First-principles data

According to sX-LDA, Cs2H2Te (C2/c) has a theoretical energy band gap of 2.9 eV.
At the r2SCAN level, TiNb4N5 (C2/m) (at a pressure of 12 GPa) shows a cell volume per atom of 10 Å³ per atom.
At the PBEsol level, BaHfSb2O8 (C2/m) (-0.75% isotropic strain within the (001) plane) shows an electron band mass of 0.45 m₀.
According to HSE06, Nb4V4Ru4Al3Ga (P-43m) has a largest single-site spin moment (m_max) of 2.455 μB.
According to PBEsol, BaSrHfS4 (Cmmm) (+1% biaxial strain in the (001) plane) has a theoretical Eg (direct) of 0.608 eV.
According to PBEsol+DMFT, TaNbC2 (P-6m2) (at a pressure of 20 GPa) has a theoretical energy band gap of 0.0 eV.
At the SevenNet-l3i5 (machine-learned potential) level, NaScS2 (P63/mmc) shows a lowest Γ-point phonon frequency excluding acoustic modes (imaginary reported as negative) of 43.22 cm⁻¹.
According to HSE06, RuAgF6 (P-31c) (at a pressure of 10 GPa) has a unit cell dimension a of 4.930 Å, a unit-cell edge length c of 9.340 Å, a ρ_calc of 5.455 g/cm^3, a mean distance to the closest neighbouring atom of 1.905 Å, a shortest bond length from F to its first coordination sphere of 1.843 Å and a longest F bond length in the first coordination shell of 1.843 Å.
According to M06-2X, Mg2Mn2S3Se (Cm) has a theoretical energy band gap of 5.2 eV.
According to PET-MAD-S 1.6 (machine-learned potential), Ir2CdGa (Fm-3m) has a formation energy from the elements of 0.0 eV/atom.
According to PET-MAD-S 1.6 (machine-learned potential), tungsten pentoxide (C2/c) has a cell volume per atom of 12 Å³ per atom.
At the rVV10 level, C6H14AgN4O12 (P-1) shows a DOS near EF (about ±0.4 eV) of 0.106 states/eV per atom.
At the HSE06 level, Ag3Cd2AsO6 (C2/m) (sheared by +3.6% between the [010] and [100] axes) shows a mean distance to the closest neighbouring atom of 1.980 Å, a shortest bond length from Cd to its first coordination sphere of 2.272 Å and a longest Cd bond length in the first coordination shell of 2.337 Å.
At the HSE06@PBE level, CsLuCdTe3 (Cmcm) shows a theoretical energy band gap of 2.3 eV.
According to r2SCAN, AgAuBi8 (C222) (remark: doubtful) has an optical reflectivity at a wavelength of 589 nm of 67.26 % and an extinction coefficient k at 589 nm of 4.357.
According to LDA, Mn2Hf2CSi2 (I4/mmm) has a DOS near EF (about ±0.2 eV) of 0.687 states/eV per atom, a spin polarization near the Fermi level of -23.90 % and a largest single-site spin moment (m_max) of 0.743 μB.
At the PET-OMat-S+D3(BJ) (machine-learned potential) level, MgCdZn2Se2S2 (Cm) shows a cell volume per atom of 23 Å³ per atom.
At the PBEsol level, LaMnAl4 (Pmma) shows a formation energy from the elements of -0.4 eV/atom.
According to PET-OMat-S (machine-learned potential), V4NbGa3 (I4/mmm) has a lowest Γ-point phonon frequency excluding acoustic modes (imaginary reported as negative) of 76.19 cm⁻¹.
According to r2SCAN+D3(BJ), CBr2Se4 (Pna21) (+1.5% uniaxial strain along [010], other dimensions held) (remark: doubtful: it relaxed to a cell whose proportions differ from the given one's by over 8%) has an electron band mass of 0.53 m₀.
At the HSE06+D3 level, C4H10N4O2 (P-1) (at a pressure of 1 GPa) (remark: doubtful: the cells may differ in a second way, such as a distortion that only some of them made, so their differences needn't come from the stated change) shows an electron band mass of 1.75 m₀.
At the HSE06 level, Na2H4InO4Br (P4/nmm) (constrained to the Na2H4InO4Cl lattice) shows an electron band mass of 0.42 m₀.
According to r2SCAN, Zr2AlO (P63/mmc) (constrained to the Ti2AlO lattice) has a mean distance to the closest neighbouring atom of 2.317 Å and an average nearest-neighbor distance at the 3-coordinate Zr site of 2.192 Å.
According to WC, Bi2InS4I (C2/m) (remark: doubtful: it includes the strain energy of another functional's geometry) has a formation energy from the elements of -0.5 eV/atom.